Calculated properties

Ta2W2MoS10, sheet; PBEsol; electron affinity 5.68 eV
cubic Cs₂RuCl₆ (1 1 0) (Fm3̄m), 7.2 Å thin film; r2SCAN; electron affinity 5.53 eV